| Compound | Space group | Method | Long-wavelength limit of the optical refractive index n_∞ | High-frequency dielectric constant ε_∞ | RI at 589 nm | Birefringence Δn at long wavelengths | Birefringence at 589 nm | Abbe number V_d |
|---|---|---|---|---|---|---|---|---|
| Rb4Hf3S14 | C2/c, no. 15 | r2SCAN+rVV10 shifted to the HSE06 gap | 2.25 | 5.06 | 2.38 | 0.173 | 0.229 | 10 |